GeMgO6Te (space group P4_2nm) | HSEsol | calculated electronic band gap 3.38 eV
LaP3O9 (space group C2221) | HSE06 | calculated electronic band gap 7.56 eV